Simulation summary

1. V3PO7 (space group R3m, #160), FM configuration: mTASK magnetic moment 0.55 μB per atom